r2SCAN+rVV10 run on Cu(111) at zero adsorbate coverage, etch step CCl4(g) → CCl3 (on 3 Cu) + Cl (on 3 Cu), where the CCl3 is held only through its Cl, with no bond from its C to the surface (CCl4 breaking its C-Cl bond), lateral cell area of 0.88 nm² (remark: not checked against measurements) finished: adsorption energy before reaction (negative if bound) = -0.56 eV
r2SCAN+rVV10 run on Si(100)-(2×1) passivated with one F per dimer atom (two per dimer), etch step (*Ge)(*Si)SiF2 + HF(g) → (*Si)SiF3 + *GeH (HF breaking the Si-Ge back bond; once the site has reacted with 1 F2; Ge in place of one of the site's Si neighbours), lateral cell area of 1.18 nm² (remark: not checked against measurements) finished: adsorption energy before reaction (negative if bound) = -0.37 eV, reaction energy (from the separated reactants to the product) = -1.18 eV
r2SCAN+rVV10 run on GaAs(110), with one OH on each top Ga and one H on each top As, reaction O-H* + HfCl4 → O-HfCl3* + HCl (first ligand exchange), 1.35 nm² cell (remark: not checked against measurements) finished: adsorption energy before reaction (negative if bound) = -1.73 eV, reaction energy (from the separated reactants to the separated products) = -0.95 eV, reaction energy (from the separated reactants to the adsorbed products, before desorption) = -1.16 eV, desorption energy of the gaseous product = 0.22 eV
RPBE//r2SCAN+rVV10 run on otherwise H-covered Si(110), reaction SiH3CH3(g) → SiH2CH3* + H* (dissociative adsorption; SiH2CH3 goes to the Ge atom and H to the Si atom) at two bonded surface atoms (bare Si and bare Ge), 1.25 nm² cell (remark: not checked against measurements) finished: adsorption energy before reaction (negative if bound) = 0.14 eV, reaction energy (from the separated reactants to the product) = -1.26 eV
HSE06-D3(BJ)//r2SCAN+rVV10 with a ωB97M-V cluster correction run on β-Si3N4(0001) with surface group densities of 6.0 nm⁻² for NH2 and 6.0 nm⁻² for NH, etch step (*N)2(*NH)Si(OH) + HF(g) → (*N)(*NH)SiF(OH) + *NH (HF breaking the Si-N back bond (to *N)), periodic slab with a lateral area of 1.50 nm² (remark: not checked against measurements) finished: adsorption energy before reaction (negative if bound) = -0.68 eV, reaction energy (from the separated reactants to the product) = 0.16 eV
ωB97M-V//r2SCAN+rVV10 run on clean amorphous HfO2 surface, ligand transfer O* + NbCl5 → O-NbCl4* + Cl*, which hands Cl to a top Hf atom (originally bonded to 5 O), lateral cell area of 1.19 nm² (remark: not checked against measurements; one patch of a glass that a learned potential made) finished: adsorption energy before reaction (negative if bound) = -3.58 eV, reaction energy (from the separated reactants to the product) = -3.63 eV
HSE06-D3(BJ)//r2SCAN+rVV10 run on amorphous SiO2 with 4.1 OH per nm², reaction O-H* + SiH3(NSi2H6) → O-SiH3* + disilazane (first ligand exchange), 1.45 nm² cell (remark: not checked against measurements; one patch of a glass that a learned potential made) finished: adsorption energy before reaction (negative if bound) = -0.88 eV, reaction energy (from the separated reactants to the separated products) = -0.47 eV, reaction energy (from the separated reactants to the separated products, at the best site found) = -0.62 eV, reaction energy (from the separated reactants to the adsorbed products, before desorption) = -1.13 eV, desorption energy of the gaseous product = 0.66 eV
HSE06-D3(BJ)//r2SCAN+rVV10 with a ωB97M-V cluster correction run on Ge(100)-(2×1) passivated with one Cl per dimer atom (two per dimer), etch step (*Ge)2(*GeCl)GeCl + HCl(g) → (*Ge)2GeCl2 + *GeHCl (HCl breaking the Ge-Ge dimer bond), lateral cell area of 1.28 nm² (remark: not checked against measurements) finished: adsorption energy before reaction (negative if bound) = -0.15 eV, reaction energy (from the separated reactants to the product) = 0.08 eV
HSE06-D3(BJ)//r2SCAN+rVV10 run on fluorinated anatase TiO2(101) at 10.3 F/nm², ligand transfer F* + TiCl4 → Cl* + TiFCl3, which hands Cl to a top Ti atom (originally bonded to 4 O and 2 F), lateral cell area of 1.16 nm² (remark: not checked against measurements) finished: adsorption energy before reaction (negative if bound) = -0.55 eV, reaction energy (from the separated reactants to the separated products) = -0.05 eV, reaction energy (from the separated reactants to the adsorbed products, before desorption) = -0.56 eV, desorption energy of the gaseous product = 0.51 eV
RPBE//r2SCAN+rVV10 run on clean Ge(001) 2×1, reaction SiH3CH3(g) → SiH2CH3* + H* (dissociative adsorption; SiH2CH3 goes to the Ga atom and H to the Ge atom) at the two atoms of one dimer (bare Ge and bare Ga), 2.56 nm² slab cell (remark: not checked against measurements) finished: adsorption energy before reaction (negative if bound) = 0.13 eV, reaction energy (from the separated reactants to the product, at the best site found) = -0.27 eV
HSE06-D3(BJ)//r2SCAN+rVV10 run on hydroxylated β-Ga2O3(010) with a terminal-OH coverage of 5.8 per nm² and a bridging-OH coverage of 5.8 per nm², reaction O-ZnEt* + H2O → O-Zn(OH)* + C2H6 (co-reactant's ligand exchange; following O-H* + ZnEt2 → O-ZnEt* + C2H6; the grafted Zn is bonded to one O and two OH of the surface), 1.37 nm² slab cell (remark: not checked against measurements) finished: adsorption energy before reaction (negative if bound) = -0.78 eV, reaction energy (from the separated reactants to the separated products) = -1.00 eV, reaction energy (from the separated reactants to the separated products, at the best site found) = -1.13 eV, reaction energy (from the separated reactants to the adsorbed products, before desorption) = -1.23 eV, desorption energy of the gaseous product = 0.23 eV
rev-vdW-DF2//r2SCAN+rVV10 run on Ag(111) at zero adsorbate coverage, etch step HBr(g) → Br (on 3 Ag) + H (on 3 Ag) (HBr breaking its H-Br bond), lateral cell area of 1.15 nm² (remark: not checked against measurements) finished: adsorption energy before reaction (negative if bound) = -0.21 eV, reaction energy (from the separated reactants to the product) = -0.92 eV
rev-vdW-DF2//r2SCAN+rVV10 run on clean Si0.75Ge0.25(001)-2×1, strained to the lattice of Si (−1.0%), reaction SiH2Cl2(g) → SiHCl2* + H* (dissociative adsorption; SiHCl2 goes to the Ge atom and H to the Si atom) at the two atoms of one dimer (bare Si and bare Ge), 2.36 nm² cell (remark: not checked against measurements; one random arrangement of the alloy) finished: adsorption energy before reaction (negative if bound) = -0.46 eV, reaction energy (from the separated reactants to the product) = -1.83 eV
RPBE//r2SCAN+rVV10 run on NH2- and H-covered GaN(10-10), each outermost Ga bearing one NH2 and each outermost N one H, reaction N-GaMe2* + H → N-GaMe* + CH4 (ligand's removal by a hydrogen atom; following N-H* + GaMe3 → N-GaMe2* + CH4; the grafted Ga is bonded to one N and one NH2 of the surface), 0.99 nm² slab cell (remark: not checked against measurements; that state lies past the path's highest saddle) finished: adsorption energy before reaction (negative if bound) = 0.07 eV
ωB97M-V//r2SCAN+rVV10 run on OH-terminated α-Al2O3(0001) with a bridging-OH coverage of 15.3 per nm², reaction O-H* + SiHCl3 → O-SiHCl2* + HCl (first ligand exchange), 1.37 nm² slab cell (remark: not checked against measurements) finished: adsorption energy before reaction (negative if bound) = -0.50 eV, reaction energy (from the separated reactants to the separated products) = -0.34 eV, reaction energy (from the separated reactants to the separated products, at the best site found) = -0.60 eV
RPBE//r2SCAN+rVV10 run on hydroxyl-covered (0001) face of hexagonal La2O3 with an areal density of 10.0 OH nm⁻², reaction O-H* + AlMe2(OiPr) → O-AlMe(OiPr)* + CH4 (first ligand exchange), 1.20 nm² slab cell (remark: not checked against measurements) finished: adsorption energy before reaction (negative if bound) = -1.05 eV, reaction energy (from the separated reactants to the separated products) = -2.40 eV, reaction energy (from the separated reactants to the separated products, at the best site found) = -2.38 eV, reaction energy (from the separated reactants to the adsorbed products, before desorption) = -2.22 eV, desorption energy of the gaseous product = -0.18 eV
r2SCAN+rVV10 run on amorphous InGaZnO4 with a surface OH density of 6.9 nm⁻², reaction OH* + N2H4 → NHNH2* + H2O (surface group's replacement), periodic cell with a 1.16 nm² cross section (remark: not checked against measurements; one patch of a glass that a learned potential made) finished: adsorption energy before reaction (negative if bound) = -1.45 eV, reaction energy (from the separated reactants to the separated products) = -0.21 eV, reaction energy (from the separated reactants to the adsorbed products, before desorption) = -1.21 eV, desorption energy of the gaseous product = 1.00 eV
RPBE//r2SCAN+rVV10 run on H-terminated In0.25Ga0.75N(000-1), reaction Mg(C5H5)2(g) + H* → MgC5H5* + C5H6(g) (exchange with a surface group; the molecule's C atom bonds to the surface group's H atom, and the rest of the molecule stays on the surface) at a surface N atom, θ(H) = 3/4, in-plane cell area 1.11 nm² (remark: not checked against measurements; one random arrangement of the alloy) finished: adsorption energy before reaction (negative if bound) = 0.22 eV, reaction energy (from the separated reactants to the separated products) = 0.36 eV, reaction energy (from the separated reactants to the adsorbed products, before desorption) = 0.54 eV, desorption energy of the gaseous product = -0.18 eV
RPBE//r2SCAN+rVV10 run on ZnO(10-10) (wurtzite, P6_3mc, bare surface), ligand transfer O* + COF2 → O-COF* + F*, which hands F to a top Zn atom (originally bonded to 3 O), lateral cell area of 1.34 nm² (remark: not checked against measurements) finished: adsorption energy before reaction (negative if bound) = -0.45 eV, reaction energy (from the separated reactants to the product) = -1.58 eV
ωB97M-V//r2SCAN+rVV10 run on (0001)-oriented LaF3 surface, ligand transfer F* + In(CH3)3 → CH3* + InF(CH3)2, which hands CH3 to a top La atom (originally bonded to 9 F), lateral cell area of 1.33 nm² (remark: not checked against measurements) finished: adsorption energy before reaction (negative if bound) = -1.07 eV, reaction energy (from the separated reactants to the separated products) = 1.73 eV
HSE06-D3(BJ)//r2SCAN+rVV10 run on fluorine-terminated bixbyite-type In2O3(111) with a F surface density of 3.4 nm⁻², ligand transfer F* + Al(CH3)3 → CH3* + AlF(CH3)2, which hands CH3 to a top In atom (originally bonded to 3 O and 3 F), lateral cell area of 1.78 nm² (remark: not checked against measurements) finished: adsorption energy before reaction (negative if bound) = -1.81 eV, reaction energy (from the separated reactants to the separated products) = -0.19 eV, reaction energy (from the separated reactants to the adsorbed products, before desorption) = -2.76 eV, desorption energy of the gaseous product = 2.57 eV